Simulation summary

formula, space group, system, method, result
Ir3SiO8, Immm, in the Ir3RuO8 lattice, r2SCAN+rVV10, density of states within about 0.4 eV of the Fermi level 0.419 states/eV per atom
ordered Si0.5Ge0.375Sn0.125, Cmm2, -, LDA, calculated band gap 0.00 eV
In4NPSb2, P3m1, on the lattice of In4NPAs2, PBEsol, density of states within about 0.2 eV of the Fermi level 0.182 states/eV per atom
Ca4Ni4Al, C2/m, -, HSE06, calculated band gap 0.00 eV